As measured, HgCl (I4/mmm) has a formation enthalpy of -0.6865 eV/atom (298.15 K). r2SCAN+rVV10 gives HgCl (mercury monochloride) [P2<sub>1</sub>/c] a formation energy of -0.71 eV per atom.

r2SCAN gives MgTi6N3 [R-3m] a volume of 13.2 Å³ per atom.

PBEsol gives LaRh<sub>2</sub>Si<sub>2</sub> [I4/mmm] a formation energy of -1.11 eV per atom.

r2SCAN gives BeIn<sub>2</sub>S<sub>4</sub> [I-4] an electron effective mass of 0.29 electron masses.